r2SCAN+rVV10 gives NaLaTe₄ (space group P4/nbm) a D_calc of 5.76 g cm⁻³, a decomposition energy ΔE_d (compound minus competing phases) of 16 meV per atom and a cohesive energy of the solid of 3.67 eV atom⁻¹.
r2SCAN+rVV10 predicts that calcium arsenide (Ca₃As₂) (space group P3̄m1) has a total magnetic moment per atom of 0.00 μB per atom.
r²SCAN gives V3Re5B4 (space group P1) a mean atomic volume of 11.1 Å³ per atom.
r²SCAN gives chromium disilicide (CrSi₂) (space group Fddd) a D_calc of 5.18 g cm⁻³ and a cohesive energy of the solid of 4.48 eV atom⁻¹. Experiment gives CrSi2 (P6222) a density of 5 g/cm³ (300 K).
r²SCAN predicts that CoTeSe (space group P2/m) has a ΔE_f of -0.20 eV atom⁻¹.
r²SCAN predicts that KAgTa2O6 (space group R32) has a mean atomic volume of 12.5 Å³ per atom.
r2SCAN+rVV10 predicts that Ta₈W₃Re₅S₂ (space group P4mm) has a D_calc of 16.88 g cm⁻³, a decomposition energy ΔE_d (compound minus competing phases) of 79 meV per atom and a D(E_F) of 0.36 per eV per atom.
r2SCAN+rVV10 predicts that Tl₂PtS₂ (space group Immm) has a modulus of rigidity (G) of 9 GPa and a modulus of elasticity of 25 GPa.
r²SCAN gives Fe₃CoP₂ (space group Amm2) a calculated VBM–CBM gap of 0.00 eV.
r²SCAN gives Li₄OsO₅ (space group I4/m) a D_calc of 5.78 g cm⁻³ and a cohesive energy of the solid of 4.68 eV atom⁻¹.
r²SCAN predicts that BaAl2Si2O8 (space group P-3) has a total magnetic moment per atom of 0.00 μB per atom.
an optimally tuned hybrid (PBE-based) gives Be2GeO4 (space group R-3) a tuned fraction of short-range exact exchange of 33.2 % and a spread of the Wannier function used for tuning of 0.92 Å².
r2SCAN+rVV10 predicts that silver cyanate (AgOCN) (space group P2₁/m) has a D_calc of 4.44 g cm⁻³, a decomposition energy ΔE_d (compound minus competing phases) of 237 meV per atom and a cohesive energy of the solid of 4.91 eV atom⁻¹. Experiment gives it a density of 4.09 g/cm³ (cyanate).
r²SCAN predicts that In₃GaP₄ (space group I4̄2m) has an electronic contribution to the dielectric constant from r2SCAN of 9.71.
r²SCAN gives UVN₂ (space group Pnma) a D_calc of 11.44 g cm⁻³, a decomposition energy ΔE_d (compound minus competing phases) of -30 meV per atom, a cohesive energy of the solid of 6.41 eV atom⁻¹ and a D(E_F) of 0.62 per eV per atom.
r²SCAN gives Hg3Al6S11 (space group P1) a calculated direct gap E_g^dir of 2.63 eV.
r2SCAN+U gives Cs₂NaMnCl₆ (space group I4/mmm) a calculated VBM–CBM gap of 0.46 eV.
PBE predicts that Mg3Ta2B10 (space group P6/mmm) has a total magnetic moment per atom of 0.00 μB per atom.
a learned potential, which relaxed it where DFT didn't gives Sc2ClF5 (space group Cmcm) a volume V from ML-potential-only geometry optimization of 18.00 Å³ per atom, a ΔE_f (MLIP-only relaxation) of -3.786 eV atom⁻¹ and a ΔE_hull from MLFF-only structural relaxation of 182 meV per atom.
the RPA on formation and cohesion (on PBEsol's orbitals) gives Sc₂ZrAg (space group P4/mmm) a RPA atomization energy per atom of 4.13 eV atom⁻¹.
HSE06 predicts that thallium tantalum selenide (Tl₃TaSe₄) (space group I4̄3m) has a calculated VBM–CBM gap of 2.68 eV.
r2SCAN+U predicts that ZnMn₃O₄ (space group P4̄3m) has a net magnetization μ₀M with unconstrained spin directions of 0.00 T and a resultant moment per magnetic site with spin orientations relaxed of 0.00 μ_B.
r²SCAN gives Sc₃CoC₄ (space group Immm) a D_calc of 4.55 g cm⁻³, a decomposition energy ΔE_d (compound minus competing phases) of -50 meV per atom, a cohesive energy of the solid of 6.44 eV atom⁻¹ and a D(E_F) of 0.26 per eV per atom.
r2SCAN+rVV10 predicts that CsAgCl₂ (space group I4/mcm) has a D_calc of 4.04 g cm⁻³, a decomposition energy ΔE_d (compound minus competing phases) of 42 meV per atom and a cohesive energy of the solid of 3.12 eV atom⁻¹.